ZrSiO$_{4}$ in non-crystalline form, reaction Si-O + H2O → Si-OH + H-O of one molecule with one Si-O bond, at one 1.64 Å bond of the attacked SiO4 unit, selected for low transition-state energy, the leaving O bound to 1 Si and 2 Zr at 100° and 137° from the bond / r2SCAN+rVV10 (remark: this method missed its lab check on reaction energies; a learned potential made the glass; other bonds change too; the search is unsure in glasses with a metal; the attacked bond doesn't fully break) / free energy of reaction (each gas at 1 bar, 25 °C) 0.00 eV / free energy of reaction (each gas at 1 bar, 400 °C) 0.61 eV / free energy of reaction (each gas at 1 bar, 900 °C) 1.38 eV
gas-phase reaction Al(N(CH3)2)2(hfac) → AlH(N(CH3)2)(hfac) + CH3NCH2, hfac: hexafluoroacetylacetonate / optB88-vdW//PBE0-D3(BJ) (remark: the same calculation in ωB97M-V missed its lab check on main-group barriers) / activation enthalpy at 298 K (one step) 203.9 kJ/mol